DFT results

Within DFT-r2SCAN, NaRaTiNbO6 in F-43m, no. 216 is found to have an energy separation between the two highest valence bands of 0.00 eV.
Within r2SCAN+rVV10, Tl3Er3ZrSe8 in R-3m, no. 166 is found to have an energy separation between the two highest valence bands of 0.72 eV.
SrCd3Ti4O12 in Im-3, no. 204 was studied in DFT-r2SCAN, where its energy separation between the two highest valence bands equals 0.00 eV.
Within r2SCAN+rVV10, Cs4Ac3BiS8 in R-3m is found to have an energy separation between the two highest valence bands of 0.14 eV.
Within DFT-r2SCAN, BiTeO4 in Cc, no. 9 is found to have an energy separation between the two highest valence bands of 0.06 eV.
Within DFT-r2SCAN, CsAu(SeO4)2 in C2/m, no. 12 is found to have an energy separation between the two highest valence bands of 0.41 eV.
Within DFT-r2SCAN, Li4GeO4 in Cmcm is found to have an energy separation between the two highest valence bands of 0.00 eV.
Tl3ErTm2Te6 in C2/m, no. 12 was studied in r2SCAN+rVV10, where its energy separation between the two highest valence bands equals 0.91 eV.
Within DFT-r2SCAN, Na3Li2AlSi2O8 in Cmce, no. 64 is found to have an energy separation between the two highest valence bands of 0.00 eV.
Within DFT-r2SCAN, RbKZrF6 in P-31c is found to have an energy separation between the two highest valence bands of 0.00 eV.
Na3Ca2NbSe6 in C2/m, no. 12 was studied in r2SCAN+rVV10, where its energy separation between the two highest valence bands equals 0.00 eV.
C13H11NO3S in P-1, no. 2 was studied in r2SCAN+rVV10, where its energy separation between the two highest valence bands equals 0.01 eV.
Cs2SnIBrCl2 in I4mm, no. 107 was studied in r2SCAN+rVV10, where its energy separation between the two highest valence bands equals 1.88 eV.
Within DFT-r2SCAN, Nd3Sb5O12 in I-43m, no. 217 is found to have an energy separation between the two highest valence bands of 0.00 eV.
Pb2ZnF6 in P42/ncm, no. 138 was studied in DFT-r2SCAN, where its energy separation between the two highest valence bands equals 0.00 eV.
KMgCl2F in P4/mmm, no. 123 was studied in DFT-r2SCAN, where its energy separation between the two highest valence bands equals 0.15 eV.
Within DFT-r2SCAN, monoclinic GaAlO3 in C2/m, no. 12 is found to have an energy separation between the two highest valence bands of 0.32 eV.
Ba4CaCu2O6(CO3) in Amm2, no. 38 was studied in DFT-r2SCAN (remark: Its Cu is formally divalent, but has no moment here. Opposed spins weren't tried, and may lie lower and have a far wider gap, so this state and its values may be false), where its energy separation between the two highest valence bands equals 0.03 eV.
Within DFT-r2SCAN, LiTaO2 in P63/mmc, no. 194 is found to have an energy separation between the two highest valence bands of 0.32 eV.
Fr2NaScI6 in Fm-3m, no. 225 was studied in r2SCAN+rVV10, where its energy separation between the two highest valence bands equals 0.00 eV.
AlSbO4 in I41md, no. 109 was studied in DFT-r2SCAN, where its energy separation between the two highest valence bands equals 0.61 eV.
Within DFT-r2SCAN, MgIn2F4 in C2/c, no. 15 is found to have an energy separation between the two highest valence bands of 1.95 eV.
Within r2SCAN+rVV10, C3H6N8Na2O4 in P-1, no. 2 is found to have an energy separation between the two highest valence bands of 0.00 eV.
C11H11BrN2O2 in P21, no. 4 was studied in r2SCAN+rVV10, where its energy separation between the two highest valence bands equals 0.00 eV.